| crystal | symmetry | system | functional | result |
|---|---|---|---|---|
| tetragonal PdPt$_3$S$_4$ | P4$_2$/m, #84 | - | DFT-r2SCAN | lattice constant a 6.442 Å; lattice constant c 6.616 Å |
| Ga2S2Te | I41md | O substituting for S, 1 in 16 | DFT-HSE06 | lattice constant a 7.128 Å; lattice constant c 10.15 Å; mean distance from the doped site to its 3 nearest neighbours 1.926 Å; change in volume per atom -2.241 % |
| rhombohedral Ti$_4$TaAl$_2$C$_3$ | R3m, #160 | - | DFT-r2SCAN | lattice constant a 6.151 Å; lattice constant c 48.50 Å |
| ZnIn6P5As2 | C2 | far pair | DFT-r2SCAN | lattice constant a 5.902 Å; lattice constant b 41.33 Å; lattice constant c 5.868 Å; shortest distance between the two Zn atoms 6.979 Å |
| tetragonal La$_2$Au$_4$Ga$_3$Sb | P$\bar{4}$m2, #115 | - | DFT-r2SCAN | lattice constant a 4.458 Å; lattice constant c 11.02 Å |
| monoclinic YGaAl$_2$N$_4$ | Pm, #6 | - | DFT-r2SCAN | lattice constant a 5.269 Å; lattice constant b 3.283 Å; lattice constant c 5.747 Å |
| Mg4IrCu2 | R-3m | - | DFT-r2SCAN | lattice constant a 4.381 Å; lattice constant c 21.25 Å; density 5.875 g/cm³; mean distance to the nearest neighbour 2.632 Å; shortest distance between two atoms 2.578 Å |
| orthorhombic WIr$_2$Co | Amm2, #38 | - | DFT-PBEsol | lattice constant a 4.265 Å; lattice constant b 5.417 Å; lattice constant c 9.294 Å |